| Crystal | Space group | System | Theory | Result | lab value |
|---|---|---|---|---|---|
| Ho6FeSb2 | No. 189 | - | r²SCAN | density 8.96 g/cm³; energy above competing phases 2 meV/atom; states at Fermi level 0.79 per eV per atom | density 9.019 g/cm³ (Fe2P type, X-ray density, powder XRD Rietveld) |
| pyrochlore thulium titanate | - | - | r²SCAN | density 7.26 g/cm³; energy above competing phases 16 meV/atom | density 7010 kg/m³ |
| K2Ga4O7 | P21/c | - | r²SCAN+rVV10 | density 4.39 g/cm³; energy above competing phases 81 meV/atom; cohesive energy 4.66 eV/atom | - |
| Bi7HfSb24S48 | No. 8 | - | r²SCAN+rVV10 | density 5.13 g/cm³; energy above competing phases 33 meV/atom; cohesive energy 3.36 eV/atom; states at Fermi level 0.06 per eV per atom | - |
| La5Ge2C2 | Pnma | - | r²SCAN+rVV10 | density 6.26 g/cm³; energy above competing phases 88 meV/atom; cohesive energy 5.54 eV/atom; states at Fermi level 0.56 per eV per atom | - |
| MnAu12Zn3 | P-6m2 | - | r²SCAN | density 16.22 g/cm³; energy above competing phases 29 meV/atom; cohesive energy 3.19 eV/atom; states at Fermi level 0.28 per eV per atom | - |
| GeAs2Te4 | No. 166 | - | r²SCAN+D4 | density 6.29 g/cm³; energy above competing phases 32 meV/atom | density 6.26 g/cm³ (trigonal, X-ray density) |
| Mg3PuN4 | P2/c | - | r²SCAN | density 6.83 g/cm³; energy above competing phases 43 meV/atom; cohesive energy 4.48 eV/atom | - |
| MnFe14Ge | No. 65 | - | r²SCAN | density 7.92 g/cm³; energy above competing phases 37 meV/atom; cohesive energy 4.53 eV/atom; states at Fermi level 0.64 per eV per atom | - |
| Zn2Te3O8 | No. 15 | - | r²SCAN | density 5.54 g/cm³; energy above competing phases -15 meV/atom; cohesive energy 3.78 eV/atom | - |
| Zn16Si6BPO40 | Cm | no spin | r²SCAN | density 3.69 g/cm³; cohesive energy 4.54 eV/atom | - |
| Pt3Ga | No. 127 | - | r²SCAN | density 18.17 g/cm³; energy above competing phases -39 meV/atom; cohesive energy 5.45 eV/atom; states at Fermi level 0.54 per eV per atom | - |